{"compound": "GeAsH", "space_group": "P3m1", "method": "HSE06+D3", "calculated minimum vertical gap between the valence and conduction bands [eV]": 2.36, "calculated density [g/cm³]": 4.33}
{"compound": "LaMoN3", "space_group": "R3c", "method": "HSE06", "calculated minimum vertical gap between the valence and conduction bands [eV]": 2.35}
{"compound": "PdMo2O7", "space_group": "C2", "method": "HSE06", "calculated minimum vertical gap between the valence and conduction bands [eV]": 3.32, "calculated density [g/cm³]": 2.92, "decomposition energy ΔEd (compound minus competing phases) [meV/atom]": 44}
{"compound": "AlVO4", "space_group": "C2/m", "method": "HSE06", "calculated minimum vertical gap between the valence and conduction bands [eV]": 3.92}
{"compound": "Na2GaAlSi2O8", "space_group": "P-4", "method": "HSE06", "calculated minimum vertical gap between the valence and conduction bands [eV]": 6.39}
{"compound": "titanyl fluoride", "space_group": "Pm", "method": "HSE06", "calculated minimum vertical gap between the valence and conduction bands [eV]": 4.43, "calculated density [g/cm³]": 3.03, "experiment": "TiOF2 (cubic, Pm-3m): density 3.09 g/cm³ (X-ray diffraction)"}
{"compound": "Li3LaSb2", "space_group": "P-3m1", "method": "r2SCAN", "calculated minimum vertical gap between the valence and conduction bands [eV]": 1.02}
{"compound": "sodium hydroselenide", "space_group": "Pmn21", "method": "HSE06", "calculated minimum vertical gap between the valence and conduction bands [eV]": 3.52}